DFT results

cubic diamond (carbon), N-Si pair (N_C–Si_C), charge 0, Cs symmetry
functional: PBEsol at r²SCAN's lattice
average distance between the defect N atom and 2 neighboring C atoms: 1.437 Å